crystal & symmetry & case & theory & remark & result \\
\hline
ordered Si$_{0.5}$Ge$_{0.5}$ & No. 8 & (010)-plane biaxial strain: -1% & Tersoff (force field) & - & strain-induced change in total energy 2.541 meV per atom; ⟨σ$_∥$⟩ (tension positive) -1.954 GPa \\
Bi$_2$O$_7$Os$_2$ pyrochlore & - & (001)-plane biaxial strain: +0.75% & PBEsol & - & strain-induced change in total energy 1.182 meV per atom; ⟨σ$_∥$⟩ (tension positive) 2.281 GPa \\
C$_2$K$_2$Pt & No. 164 & (11$\bar{2}$0)-plane biaxial strain: +1.5% & PBEsol & doubtful & strain-induced change in total energy 5.477 meV per atom \\
tetragonal BaTiO3 & P4mm & +2% biaxial strain in the (001) plane & rigid-ion Morse (force field) & doubtful & strain-induced change in total energy 6.295 meV per atom; ⟨σ$_∥$⟩ (tension positive) 3.807 GPa \\
ordered Ga$_{0.5}$Al$_{0.25}$In$_{0.25}$Sb & No. 25 & uniaxially strained by +3% along [010] & PBE & doubtful & strain-induced change in total energy 5.511 meV per atom \\
kotoite-type B$_2$Mg$_3$O$_6$ & - & (010)-plane biaxial strain: +1.5% & PBEsol & - & strain-induced change in total energy 3.678 meV per atom; ⟨σ$_∥$⟩ (tension positive) 4.540 GPa \\
beta-Sn & I41/amd & -1.5% biaxial strain in the (001) plane & GFN1-xTB (tight binding) & - & strain-induced change in total energy 8.559 meV per atom; ⟨σ$_∥$⟩ (tension positive) -4.402 GPa \\
calcite-type CO$_3$Sr & No. 167 & +3% strain along [1$\bar{1}$00], no Poisson relaxation & r2SCAN & - & strain-induced change in total energy 4.172 meV per atom; uniaxial stress (+ tensile, − compressive) 3.436 GPa \\
ordered Sc$_{0.6}$Ga$_{0.4}$N & No. 139 & (100)-plane biaxial strain: +1% & PET-MAD-S 1.6 (machine-learned potential) & - & strain-induced change in total energy 3.146 meV per atom; ⟨σ$_∥$⟩ (tension positive) 4.728 GPa \\
Se$_4$SnTi & - & nanosheet, under an in-plane biaxial strain of +2.4% & LDA & - & strain-induced change in total energy 10.99 meV per atom; avg. in-plane σ$_{2D}$ (tension > 0) 1.808 N/m \\
Zn2Hg2Se3Te & Pm & +2.4% uniaxial strain along [100], other dimensions held & PET-OMAD-S (machine-learned potential) & - & strain-induced change in total energy 4.589 meV per atom; uniaxial stress (+ tensile, − compressive) 2.237 GPa \\
cubic perovskite Br$_3$CsSn & - & (110)-plane biaxial strain: -1% & PET-OMAD-S (machine-learned potential) & - & strain-induced change in total energy 0.854 meV per atom; ⟨σ$_∥$⟩ (tension positive) -0.361 GPa \\
ordered Mg$_{0.5}$Cd$_{0.5}$In$_2$O$_4$ & No. 216 & uniaxially strained by -1% along [110] & SevenNet-0 (machine-learned potential) & - & strain-induced change in total energy 0.528 meV per atom; uniaxial stress (+ tensile, − compressive) -1.226 GPa \\
vacancy-ordered double perovskite Cs$_2$I$_6$Zr & - & (001)-plane biaxial strain: -1.6% & PET-OMAD-S (machine-learned potential) & - & strain-induced change in total energy 1.395 meV per atom; ⟨σ$_∥$⟩ (tension positive) -0.341 GPa \\
Ga3AsSb2 & Imm2 & +1% uniaxial strain along [010], other dimensions held & PBEsol & - & strain-induced change in total energy 0.842 meV per atom; uniaxial stress (+ tensile, − compressive) 1.050 GPa \\
N$_4$NbTi$_3$ & No. 123 & uniaxially strained by +2.4% along [110] & r2SCAN & doubtful & strain-induced change in total energy 9.336 meV per atom \\
WC-type NNb & - & uniaxially strained by +3% along [1$\bar{1}$00] & PET-MAD-S 1.6 (machine-learned potential) & - & strain-induced change in total energy 12.86 meV per atom; uniaxial stress (+ tensile, − compressive) 12.56 GPa \\
ordered In$_{0.75}$Ga$_{0.25}$N & No. 215 & +3.6% biaxial strain in (110), no Poisson relaxation & PBEsol & - & strain-induced change in total energy 36.12 meV per atom; ⟨σ$_∥$⟩ (tension positive) 10.56 GPa \\
O$_2$PbZn & No. 99 & uniaxially strained by +1.2% along [110] & rVV10 & doubtful: it includes the strain energy of another functional's geometry & strain-induced change in total energy -0.913 meV per atom \\
LaLiO$_7$V$_2$ & No. 119 & +3% strain along [110], no Poisson relaxation & PBEsol & - & strain-induced change in total energy 7.492 meV per atom; uniaxial stress (+ tensile, − compressive) 7.038 GPa \\
rhombohedral AsF$_6$K & - & uniaxially strained by -3% along [11$\bar{2}$0] & PET-MAD-S 1.6 (machine-learned potential) & - & strain-induced change in total energy 1.410 meV per atom; uniaxial stress (+ tensile, − compressive) -1.157 GPa \\
rutile SnO2 & P42/mnm & -1% biaxial strain in the (001) plane & MACE-MPA-0 (machine-learned potential) & - & strain-induced change in total energy 2.094 meV per atom; ⟨σ$_∥$⟩ (tension positive) -2.708 GPa \\
Al$_2$As$_6$In$_5$P & No. 44 & (001)-plane biaxial strain: -1% & PET-OMat-S+D3(BJ) (machine-learned potential) & - & strain-induced change in total energy 1.326 meV per atom; ⟨σ$_∥$⟩ (tension positive) -0.817 GPa \\
ordered Ba$_{0.5}$Ca$_{0.5}$TiO$_3$ & No. 123 & uniaxially strained by -0.8% along [110] & r2SCAN & - & strain-induced change in total energy 0.816 meV per atom; uniaxial stress (+ tensile, − compressive) -2.420 GPa \\
rutile O$_2$V & - & (110)-plane biaxial strain: -1.2% & PET-OMat-S (machine-learned potential) & doubtful: it relaxed to a cell whose proportions differ from the given one's by over 8% & strain-induced change in total energy 5.121 meV per atom; ⟨σ$_∥$⟩ (tension positive) -6.760 GPa \\
Na$_2$O & No. 62 & uniaxially strained by +3% along [100] & HSEsol & doubtful: it includes the strain energy of another functional's geometry & strain-induced change in total energy 7.557 meV per atom \\
CdHgSSe & R3m & -0.5% uniaxial strain along [0001] & Stillinger-Weber (force field) & - & strain-induced change in total energy 0.173 meV per atom; uniaxial stress (+ tensile, − compressive) -0.455 GPa \\
HfRu$_4$Si$_4$Sr & No. 12 & (010)-plane biaxial strain: +0.8% & PET-MAD-S 1.6 (machine-learned potential) & - & strain-induced change in total energy 1.540 meV per atom; ⟨σ$_∥$⟩ (tension positive) 1.921 GPa \\
Pb2CGe & R3m & +3.6% shear strain between [0001] and [1-100] & SCAN & doubtful: it includes the strain energy of another functional's geometry & strain-induced change in total energy 2.355 meV per atom \\
MoN$_2$Ti & No. 187 & (0001)-plane biaxial strain: -1% & PET-MAD-S 1.6 (machine-learned potential) & - & strain-induced change in total energy 1.262 meV per atom; ⟨σ$_∥$⟩ (tension positive) -2.059 GPa \\
Sn3Si & P-4m2 & +1.6% uniaxial strain along [110] & r2SCAN & - & strain-induced change in total energy 1.370 meV per atom; uniaxial stress (+ tensile, − compressive) 0.963 GPa \\
Fe$_2$Ni$_3$ & No. 166 & (0001)-plane biaxial strain: +0.75% & MACE-MPA-0 (machine-learned potential) & - & strain-induced change in total energy 1.441 meV per atom; ⟨σ$_∥$⟩ (tension positive) 2.636 GPa \\